First-principles data

* interstitial O solute at the symmetric tilt grain boundary of C11b WSi2 with boundary plane (103) and tilt axis [010], one segregated atom for every 1.00 nm² of boundary: PBEsol (remark: not checked against measurements) lowest segregation energy relative to an interstitial site in bulk WSi2 (negative = favored) -1.35 eV
* interfacial carbon interstitial in coincidence-matched tetragonal WSi2(110)/3C-SiC(111) with the SiC slab terminated by Si, one solute atom per 0.71 nm², with SiC strained -1.7% and -2.5% to fit a 4:9 surface-cell match at 0.2° rotation: RPBE (remark: not checked against measurements; an idealized interface, with no sites tried inside the SiC) lowest segregation energy relative to an interstitial site in bulk WSi2 (negative = favored) -4.04 eV